LAK on r²SCAN geometries run on amorphous InGaZnO4, O atom (bonded to 3 In and 1 Zn; 3.08 Å from the defect) at interstitial H (charge +1; as a hydroxyl; nearest metals Ga at 2.3 Å, Zn at 2.6 Å, In at 2.8 Å, In at 2.9 Å and In at 3.0 Å) (remark: such values missed their lab check; a learned potential made the glass; includes a lasting rearrangement of the glass) finished: quadrupole coupling C_Q of ¹⁷O = -1.52 MHz